Simulation summary

At the LAK on r2SCAN geometries level, a Ga atom (bonded to 4 O; 3.53 Å from the defect) at an O vacancy (charge +2; the missing O was bonded to 3 Ga; nearest metals Ga at 2.4 Å, Ga at 2.4 Å, Ga at 3.0 Å, Ga at 3.2 Å and Ga at 3.5 Å) in am-Ga2O3 (remark: such values missed their lab check; a learned potential made the glass; includes a lasting rearrangement of the glass) shows a quadrupole coupling C_Q of ⁷¹Ga of 14.2 MHz.
At the r2SCAN+rVV10 level, a heterostructure of monolayer BN on polar monolayer CuBiP2Se6 (√7×√7 on 1×1 cells, rotated by 19°, the polar layer strained to fit) (remark: not checked against measurements) shows a biaxial strain of the CuBiP2Se6 layer of 0.77 %, a magnitude of the electrostatic potential step across a lone CuBiP2Se6 layer on this lattice of 0.280 V and a biaxial strain of the BN layer of 0.00 %.
At the HSE06 on r2SCAN geometries level, an In atom (neighbours O at 2.08, 2.12, 2.12, 2.16 and 2.28 Å; nearest metal In at 3.15 Å; 4.24 Å from the defect) at an O vacancy (charge +1; the missing O was bonded to 2 Ga and 1 Zn; nearest metals Ga at 1.8 Å, Ga at 1.8 Å, Zn at 2.2 Å, Ga at 3.2 Å and In at 3.4 Å) in low-density amorphous InGaZnO4 (5.24 g/cm³) (remark: a learned potential made the glass; this form is never the stable one in HSE06) shows a net s spin on the atom (in its PAW sphere) of 0.003 electrons, a net p spin on the atom (in its PAW sphere) of 0.003 electrons and a net d spin on the atom (in its PAW sphere) of 0.001 electrons.
According to PBEsol on HSE06 geometries, interstitial Ta in diamond cubic Si (Fd-3m) (charge +1, spin 1, about C3v symmetry, nucleus: Si with 4 Si at 2.34 to 2.46 Å and 1 Ta at 2.81 Å, 2.81 Å from the atom with the most spin, mean of 3 alike) (remark: the ground state is unsure; sensitive to the k-mesh; the isotropic part lacks core polarization) has an isotropic ²⁹Si hyperfine coupling a of 0.03 MHz and an axial ²⁹Si hyperfine coupling b (A∥ = a + 2b) of -1.50 MHz.
At the LDA on r2SCAN+rVV10 geometries level, a metal-ferroelectric-metal stack of (001)-oriented P4mm PbTiO3 and Pt(001) electrodes at zero bias (17 cation planes with TiO2 outermost, ε_biaxial = -1%, Pt in the fcc structure strained to the film's in-plane cell, sharp-interface monodomain model) (remark: not checked against measurements) shows an out-of-plane electric field in the film (negative if it opposes the polarization) of -0.1 MV/cm.
According to scalar-relativistic MP2, the Ga–Re pair (neutral atoms, isolated) (lowest state found, E(AB) − E(A) − E(B)) (remark: not checked against measurements; lacks spin-orbit coupling, which matters here; less sure, as one determinant describes the pair poorly) has an interaction energy (1.4 Å apart) of 29.44 eV.
At the r2SCAN-D4//PBE0-D3(BJ) level, the gas-phase reaction Zn(N(CH3)2)(C2H5) → Zn(N(CH3)2) + C2H5 (remark: not checked against measurements) shows a reaction enthalpy at 298 K of 262.6 kJ/mol.
According to HSE06 on r2SCAN+rVV10 geometries, a free-standing (100) film of 6 cation layers cut from antipolar orthorhombic (Pbca) HfO2 (indexed on a 10.0 × 5.2 × 5.0 Å cell, with 1 × (O added as a peroxide) on each face per 26 Å² cell) (remark: not checked against measurements; the k-mesh can miss a band edge) has an ionisation energy (mean of both faces) of 8.19 eV, an electron affinity (mean of both faces) of 2.61 eV and a calculated band gap (counting any surface states) of 5.6 eV.
According to binary-encounter-Bethe (BEB) theory on Hartree-Fock orbitals with an ωB97M-V threshold, gaseous WF6 (name: tungsten hexafluoride) (remark: not checked against measurements; Hartree-Fock's electronic state may differ from DFT's) has a total electron-impact ionization cross section at 20 eV of 0.404 Å², a total electron-impact ionization cross section at 30 eV of 2.88 Å², a total electron-impact ionization cross section at 50 eV of 6.05 Å², a total electron-impact ionization cross section at 70 eV of 7.59 Å², a total electron-impact ionization cross section at 100 eV of 8.51 Å² and a total electron-impact ionization cross section at 200 eV of 8.25 Å².
According to r2SCAN meta-GGA, an O atom (neighbours Ga at 1.83 Å (which has 4 O), Zn at 1.95 Å (4 O), In at 2.21 Å (6 O), Zn at 2.26 Å (4 O); 2.95 Å from the defect) at an O vacancy (charge 0; the missing O was bonded to 1 In, 1 Ga and 1 Zn; nearest metals Ga at 1.6 Å, Zn at 1.8 Å, In at 2.0 Å, Zn at 3.4 Å and Ga at 3.5 Å) in amorphous In-Ga-Zn oxide (In:Ga:Zn = 1:2:1) (remark: such values missed their lab check; a learned potential made the glass) has a quadrupole coupling C_Q of ¹⁷O of 2.44 MHz and a field-gradient asymmetry η of 0.84.
According to r2SCAN+rVV10, one Li atom on free-standing monolayer 1H-WS2 with O in place of one S of the upper face (where it lands from below) has a Bader charge of Li of 0.91 e, a shortest Li-S distance of 2.38 Å and a shortest Li-W distance of 3.04 Å.
At the r2SCAN meta-GGA level, an O atom (bonded to 3 In; 3.11 Å from the defect) at an O vacancy (charge 0; the missing O was bonded to 3 In and 1 Ga; nearest metals Ga at 1.6 Å, In at 1.9 Å, In at 2.4 Å, In at 2.4 Å and Ga at 3.5 Å) in In-Ga-Zn oxide (amorphous, 2:1:2 metal atomic ratio) (remark: such values missed their lab check; a learned potential made the glass) shows a quadrupole coupling C_Q of ¹⁷O of 6.22 MHz and a field-gradient asymmetry η of 0.22.
According to TASK, MoPt2-type VNi2 (remark: not checked against measurements) has a ballistic conductance per area (across the (001) plane) of 0.604 ×10¹⁵ S/m², a ballistic conductance per area (across the (100) plane) of 1.49 ×10¹⁵ S/m², a ballistic conductance per area (across the (010) plane) of 1.18 ×10¹⁵ S/m², a ballistic conductance per area (across the (110) plane) of 1.38 ×10¹⁵ S/m², a ballistic conductance per area (across the (101) plane) of 1.42 ×10¹⁵ S/m² and a ballistic conductance per area (across the (011) plane) of 1.09 ×10¹⁵ S/m².
According to HSE06 hybrid DFT, an Y substitutional on In in bixbyite diindium trioxide (No. 206) (neutral defect on the C2 indium site) has a distance from Y to O (the 2 nearest O) of 2.20 Å, a stretching force constant between Y and O (the 2 nearest O) of 5.7 eV/Å², a distance from Y to O (the 3rd to 4th nearest O) of 2.25 Å, a stretching force constant between Y and O (the 3rd to 4th nearest O) of 4.6 eV/Å², a distance from Y to O (the 5th to 6th nearest O) of 2.29 Å and a stretching force constant between Y and O (the 5th to 6th nearest O) of 3.3 eV/Å².
According to r2SCAN meta-GGA, H migration by the interstitial mechanism in ZnTe (F-43m) (path: the lowest for long-range travel, charge -1) (remark: a rival form or path lies close; not checked against measurements) has a migration barrier at a hydrostatic volume change of -1.5% of 0.963 eV, a migration barrier at a hydrostatic volume change of +1.5% of 0.992 eV, a migration barrier at -2% biaxial strain in the (001) plane in the most favourable orientation of 0.859 eV, a migration barrier at +2% biaxial strain in the (001) plane in the most favourable orientation of 0.795 eV, a migration barrier at -1% strain under uniaxial stress along [110] in the most favourable orientation of 0.960 eV and a migration barrier at +1% strain under uniaxial stress along [110] in the most favourable orientation of 0.859 eV.
At the DFT (PBEsol) level, the band of the bend of OH bonded to Si (mixed with the Si-O stretch of OH bonded to Si; 3 modes per cell) at the reacting site after the step O-H* + HfBr4 → O-HfBr3* + HBr on low-cristobalite SiO2(101) (single-silanol coverage: 4.9 nm⁻²) (slab model with a cell area of 1.6 nm²) (remark: not checked against measurements; the product may have lower forms; less sure, as it couples to atoms that were held) shows an infrared intensity (per cell, field normal to the surface) of 95 km/mol.